Simulation summary

## KAuO2 [Pmmm, no. 47], 197Au nuclear gamma resonance (NGR) spectrum
r²SCAN results
QS(Au): -1.19 mm/s
V_zz(Au): -11.2 ×10²¹ V/m²
electric field gradient asymmetry η at the gold nucleus: 0.06

## IrNb3(PO4)6 [R3], 193Ir Mössbauer spectrum
r²SCAN results
QS(Ir): -0.03 mm/s
V_zz(Ir): -0.22 ×10²¹ V/m²
electric field gradient asymmetry η at the iridium nucleus: 0.00

## Mn2Pd3Au2 [C2/m, no. 12], 197Au nuclear gamma resonance (NGR) spectrum
r²SCAN results
QS(Au): 0.66 mm/s
V_zz(Au): 5.42 ×10²¹ V/m²
electric field gradient asymmetry η at the gold nucleus: 0.96

## Ca2IrZn6 [P-3m1, no. 164], 193Ir nuclear gamma resonance (NGR) spectrum
r²SCAN results
QS(Ir): -0.12 mm/s
V_zz(Ir): -0.80 ×10²¹ V/m²
electric field gradient asymmetry η at the iridium nucleus: 0.00

## La2Au6Al3 [R-3c, no. 167], 197Au nuclear gamma resonance (NGR) spectrum
r²SCAN results
QS(Au): 1.79 mm/s
V_zz(Au): 15.7 ×10²¹ V/m²
electric field gradient asymmetry η at the gold nucleus: 0.70

## Cs4AgAuP2 [C2/m, no. 12], 197Au nuclear gamma resonance (NGR) spectrum
r²SCAN+rVV10 results
QS(Au): -6.32 mm/s
V_zz(Au): -59.6 ×10²¹ V/m²
electric field gradient asymmetry η at the gold nucleus: 0.00

## Ir2NbGa [I4/mmm, no. 139], 193Ir nuclear gamma resonance (NGR) spectrum
r²SCAN results
QS(Ir): 0.08 mm/s
V_zz(Ir): 0.51 ×10²¹ V/m²
electric field gradient asymmetry η at the iridium nucleus: 0.00

## ordered Rb1.5Na0.5AuSb [Pm, no. 6], 197Au nuclear gamma resonance (NGR) spectrum
r²SCAN+rVV10 results
QS(Au): -5.16 mm/s
V_zz(Au): -48.6 ×10²¹ V/m²
electric field gradient asymmetry η at the gold nucleus: 0.09

## Ba2Au6ZnSi [Fm-3m, no. 225], 197Au nuclear gamma resonance (NGR) spectrum
r²SCAN results
QS(Au): -3.34 mm/s
V_zz(Au): -31.5 ×10²¹ V/m²
electric field gradient asymmetry η at the gold nucleus: 0.00

## PdAu2Bi2Sb2 [C2/m, no. 12], 197Au nuclear gamma resonance (NGR) spectrum
r²SCAN+rVV10 results
QS(Au): 1.49 mm/s
V_zz(Au): 13.9 ×10²¹ V/m²
electric field gradient asymmetry η at the gold nucleus: 0.26

## Zr6Ru5Ir [Immm, no. 71], 193Ir nuclear gamma resonance (NGR) spectrum
r²SCAN results
QS(Ir): 0.26 mm/s
V_zz(Ir): 1.66 ×10²¹ V/m²
electric field gradient asymmetry η at the iridium nucleus: 0.20

## Li2AgAuI4 [I-42m, no. 121], 197Au nuclear gamma resonance (NGR) spectrum
r²SCAN+rVV10 results
QS(Au): -0.04 mm/s
V_zz(Au): -0.34 ×10²¹ V/m²
electric field gradient asymmetry η at the gold nucleus: 0.00

## YAuSi2 [P21/m], 197Au Mössbauer spectrum
r²SCAN results
QS(Au): -1.97 mm/s
V_zz(Au): -16.8 ×10²¹ V/m²
electric field gradient asymmetry η at the gold nucleus: 0.82

## ordered Ba0.25Sr0.75Au [Im-3m, no. 229], 197Au nuclear gamma resonance (NGR) spectrum
r²SCAN results
QS(Au): 0.96 mm/s
V_zz(Au): 9.06 ×10²¹ V/m²
electric field gradient asymmetry η at the gold nucleus: 0.00

## BaMgAuAl2 [Imm2, no. 44], 197Au nuclear gamma resonance (NGR) spectrum
r²SCAN results
QS(Au): 2.38 mm/s
V_zz(Au): 22.4 ×10²¹ V/m²
electric field gradient asymmetry η at the gold nucleus: 0.05

## Sr2Au2Al [Fdd2, no. 43], 197Au nuclear gamma resonance (NGR) spectrum
r²SCAN results
QS(Au): -2.78 mm/s
V_zz(Au): -25.7 ×10²¹ V/m²
electric field gradient asymmetry η at the gold nucleus: 0.35

## Y6AuC3 [P21/m, no. 11], 197Au nuclear gamma resonance (NGR) spectrum
r²SCAN results
QS(Au): -4.36 mm/s
V_zz(Au): -38.6 ×10²¹ V/m²
electric field gradient asymmetry η at the gold nucleus: 0.64

## SrPtAuIn2 [P4/nmm, no. 129], 197Au nuclear gamma resonance (NGR) spectrum
r²SCAN results
QS(Au): 0.96 mm/s
V_zz(Au): 9.08 ×10²¹ V/m²
electric field gradient asymmetry η at the gold nucleus: 0.00

## RhIrBr6 [C2], 193Ir Mössbauer spectrum
r²SCAN+rVV10 results
QS(Ir): 0.44 mm/s
V_zz(Ir): 2.84 ×10²¹ V/m²
electric field gradient asymmetry η at the iridium nucleus: 0.02

## SrCoAuP [P4/nmm, no. 129], 197Au nuclear gamma resonance (NGR) spectrum
r²SCAN results
QS(Au): 4.24 mm/s
V_zz(Au): 40.0 ×10²¹ V/m²
electric field gradient asymmetry η at the gold nucleus: 0.00

## Ti3Cu2Au2 [I4/mmm, no. 139], 197Au nuclear gamma resonance (NGR) spectrum
r²SCAN results
QS(Au): -1.80 mm/s
V_zz(Au): -16.9 ×10²¹ V/m²
electric field gradient asymmetry η at the gold nucleus: 0.00

## BaIrSn2 [Cmcm], 193Ir Mössbauer spectrum
r²SCAN results
QS(Ir): -1.78 mm/s
V_zz(Ir): -10.1 ×10²¹ V/m²
electric field gradient asymmetry η at the iridium nucleus: 0.96

## Ca3IrAg [Fmmm, no. 69], 193Ir nuclear gamma resonance (NGR) spectrum
r²SCAN results
QS(Ir): -4.73 mm/s
V_zz(Ir): -29.2 ×10²¹ V/m²
electric field gradient asymmetry η at the iridium nucleus: 0.54

## Ca2CoIr2 [Immm, no. 71], 193Ir nuclear gamma resonance (NGR) spectrum
r²SCAN results
QS(Ir): 2.71 mm/s
V_zz(Ir): 17.4 ×10²¹ V/m²
electric field gradient asymmetry η at the iridium nucleus: 0.25

## LaIrPtP2 [P4/nmm], 193Ir Mössbauer spectrum
r²SCAN results
QS(Ir): -0.89 mm/s
V_zz(Ir): -5.74 ×10²¹ V/m²
electric field gradient asymmetry η at the iridium nucleus: 0.00

## C13H9AuCl3N [P-1, no. 2], 197Au nuclear gamma resonance (NGR) spectrum
r²SCAN+rVV10 results
QS(Au): 1.38 mm/s
V_zz(Au): 12.3 ×10²¹ V/m²
electric field gradient asymmetry η at the gold nucleus: 0.60

## YbIrGe3 [I4mm, no. 107], 193Ir nuclear gamma resonance (NGR) spectrum
r²SCAN results
QS(Ir): -0.76 mm/s
V_zz(Ir): -4.91 ×10²¹ V/m²
electric field gradient asymmetry η at the iridium nucleus: 0.00

## CsAuO [I4/mmm, no. 139], 197Au nuclear gamma resonance (NGR) spectrum
r²SCAN+rVV10 results
QS(Au): -4.85 mm/s
V_zz(Au): -45.5 ×10²¹ V/m²
electric field gradient asymmetry η at the gold nucleus: 0.16

## Y2AuGe [Amm2, no. 38], 197Au nuclear gamma resonance (NGR) spectrum
r²SCAN results
QS(Au): -1.17 mm/s
V_zz(Au): -10.6 ×10²¹ V/m²
electric field gradient asymmetry η at the gold nucleus: 0.51

## CoRh2Ir [Pmmm, no. 47], 193Ir nuclear gamma resonance (NGR) spectrum
r²SCAN results
QS(Ir): 0.36 mm/s
V_zz(Ir): 2.31 ×10²¹ V/m²
electric field gradient asymmetry η at the iridium nucleus: 0.08

## Pd8AuGa2 [C2/m, no. 12], 197Au nuclear gamma resonance (NGR) spectrum
r²SCAN results
QS(Au): -0.50 mm/s
V_zz(Au): -4.41 ×10²¹ V/m²
electric field gradient asymmetry η at the gold nucleus: 0.69

## NiIrSn2 [Pmma, no. 51], 193Ir nuclear gamma resonance (NGR) spectrum
r²SCAN results
QS(Ir): -5.61 mm/s
V_zz(Ir): -36.3 ×10²¹ V/m²
electric field gradient asymmetry η at the iridium nucleus: 0.10